compound & space group & case & theory & result \\
\hline
NiAl (CsCl structure) Σ3 (112)[1$\bar{1}$0] STGB containing P substituted for Al & - & solute coverage of 1.24 nm⁻² & DFT-r2SCAN & smallest distance between an phosphorus atom and any nickel atom 2.26 Å; smallest distance between an phosphorus atom and any aluminum atom 2.58 Å; grain boundary expansion relative to the clean boundary, measured along the boundary normal -0.03 Å \\
NiSi & Pnma, no. 62 & P$_{\mathrm{i}}$ defect, most stable site, P takes a site of Ni and pushes that atom out, P next to 3 Ni and 4 Si, host Ni displaced off the lattice sites & DFT-r2SCAN & closest P-Ni contact 2.14 Å; closest P-Si contact 2.22 Å; off-center displacement of P from the vacancy at the nearest ideal Ni site 0.54 Å \\